| crystal | symmetry | system | theory | remark | conduction-band effective mass [m_e] |
|---|---|---|---|---|---|
| N | Immm | - | TASK | - | 2.43 |
| LiNbO2 | P6_3/mmc | under uniaxial strain of +1.5% in the [1-100] direction | r2SCAN | - | 1.33 |
| CB4Cl6O | R3m | - | rMS-RPBEl | doubtful: the result may have an error that comes from the set-up or the analysis | 3.08 |
| CTe2 | Pbcn | at p = 0.5 GPa | HSE06+D3(BJ) | - | 0.42 |
| ordered Al0.25In0.75N | Amm2 | - | PBEsol | - | 0.08 |
| Na2LaInSe4 | P2/m | - | r²SCAN-L | - | 0.17 |
| Rb3TcO4 | I-42m | under uniaxial strain of -2% in the [100] direction | PBEsol | - | 1.45 |
| Na2LiTiCl6 | P-3m1 | - | r2SCAN | doubtful | 4.26 |
| CS2 | P4_2/mnm | at p = 1.5 GPa | HSE06 | - | 0.84 |
| CaPbAl2O5 | Cm | - | r2SCAN | - | 0.45 |
| ScPO4 | P6_222 | in the unit cell of AlPO4 | LAK | - | 0.59 |
| C2F3N | P2_1/c | at p = 1.5 GPa | r²SCAN+D3(BJ) | doubtful | 2.94 |
| ordered Ge0.25Sn0.75S1.75Se0.25 | R3m | - | PBEsol | - | 0.44 |
| Ga4Al3P2As5 | Imm2 | - | PBEsol | - | 0.13 |
| InPbGaF6 | P312 | - | PBEsol | - | 0.57 |
| Ga2Te5 | I4/m | under uniaxial strain of +2% in the [100] direction | LDA | doubtful | 0.18 |